Computed values

## clean RuAl(110), ordered monolayer of the phosphonic acid C10H6F17O3P (R-PO(OH)2 → RPO3H* + ½ H2, R = 1H,1H,2H,2H-perfluorodecyl), 2.66 molecules/nm², 1 per cell
optB88-vdW on rev-vdW-DF2 geometries results
remark: this kind of calculation missed its lab check; r2SCAN+rVV10's magnetism here may be an artefact; such changes were mostly too negative; noisy by about 0.05 eV
ΔWF upon coating: -0.70 eV

## CO(ads) on bare β-phase Si3N4(10-10), non-dissociative adsorption, θ = 0.76 nm⁻²
ωB97M-V//r2SCAN+rVV10 results
remark: not checked against measurements; a bond of the surface opens
energy of adsorption, negative when adsorption is favorable: -1.40 eV

## α-cristobalite SiO2(101) surface with 4.9 single silanol groups per nm², band of the skeletal bend at CH bonded to two C and Hf (the 2nd highest in wavenumber of 3 such; one mode per cell) at the reacting site after the step O-H* + Hf(MeCp)2Me(OMe) → O-Hf(MeCp)Me(OMe)* + MeCpH, computational cell 1.6 nm² in area
r2SCAN+rVV10 results
remark: not checked against measurements; the product may have lower forms
infrared band strength per cell for out-of-plane polarisation: 0.2 km/mol

## w-AlN, titanium-hafnium pair (Ti_Al–Hf_Al), charge state -1, total spin 3/2, approximate point group C1
DD-PBE0 on HSE06 geometries results
remark: the ground state is unsure
spin population summed over all Al atoms: 0.36 electrons
spin population summed over all Hf atoms: 0.46 electrons
spin population summed over all N atoms: 0.52 electrons
spin population summed over all Ti atoms: 1.67 electrons

## the reaction TiCpCl3* → TiCl3* + (Cp)* on Al-terminated Al3Ti(110) precovered with 2.9 CH3CH(CH2)CH3 per nm², 1.4 nm² cell
r2SCAN+rVV10//rev-vdW-DF2 results
remark: the same calculation in rev-vdW-DF2 missed its lab check on clean surfaces' barriers; the barrier may be too high, as the path starts above the reactants' lowest state; the layer rearranges into a higher form than its reference, and a lower one may exist; the search may have missed a lower arrangement of the layer
transition-state energy referenced to the vapor-phase reactant: 0.81 eV

## the reaction RuF5* → RuF4* + F* on Ru(0001) precovered with 15.7 Zn per nm², 1.02 nm² cell
harmonic transition-state theory on optB88-vdW//rev-vdW-DF2 results
remark: the same calculation in rev-vdW-DF2 missed its lab check on clean surfaces' barriers; may be too fast, as any rise to the separated fragments isn't counted
log10 of the reaction probability per gas-surface collision at 300 °C: 0.0

## alpha-Al2O3 (R-3c, no. 167), lanthanum-germanium pair (La_Al–Ge_Al), charge 0, spin 1/2, about C1 symmetry, nucleus: O with 3 Al at 1.84 to 1.96 Å and 1 Ge at 1.94 Å, 1.94 Å from the atom with the most spin
DD-PBE0 on HSE06 geometries results
remark: this charge is never the stable one
isotropic ¹⁷O hyperfine constant A_iso: -146 MHz
uniaxial hyperfine constant b of the oxygen-17 nucleus (A∥ = a + 2b): -23.7 MHz
¹⁷O quadrupole coupling constant: 2.48 MHz
Voronoi atomic spin population ρ: 0.139 electrons

## the gas-phase dissociative electron attachment e⁻ + MoO2H(iPr-amd) → MoO2(iPr-amd)⁻ + H, iPr-amd: N,N'-diisopropylacetamidinato
ωB97M-V//ωB97X-D3(BJ) results
remark: not checked against measurements
thermodynamic threshold (T = 0 K): 1.20 eV

## splitting of chemisorbed CH2CHCH into adsorbed CHCHCH and a hydrogen adatom on Si-terminated Mo5Si3(110)
r2SCAN+rVV10//rev-vdW-DF2 results
remark: not checked against measurements
reaction energy with each species adsorbed separately: -0.21 eV

## one Ag interstitial in organosilicate glass (SiCOH) with one CH3 per Si, ground-state site in each structural model, averaged over models
r2SCAN+rVV10 on r2SCAN geometries results
remark: not checked against measurements; the glass is a bond-switching model
(+/0) charge transition level above the VBM: 3.41 eV
(0/-) charge transition level above the VBM: 4.23 eV

## *Ir(CH2CHCH2)(CO)3 → *Ir(CH2CHCH)(CO)3 + *H on Ir(211) predosed with oxygen to 7.7 atoms nm⁻², slab area 1.82 × 10⁻¹⁴ cm² per cell
rev-vdW-DF2 results
remark: this method missed its lab check on clean surfaces' barriers; an adsorbed state may be short-lived; it may split as it lands; a lower path, on which other bonds change too, may exist; the path may rise further; only an estimate, as no saddle converged
ETS − EIS, with the adsorbed reactant as initial state: 0.87 eV

## hexagonal GeO2, hydrogen-nitrogen pair (H_i–N_O), charge 0, C1 symmetry, local vibrational mode: the 3rd highest of 3, a bend or wag of H across its bond to N, in a phonon gap
HSE06 at r2SCAN's lattice results
remark: its lab check passed, but had no case like this
ν_harm: 681 1/cm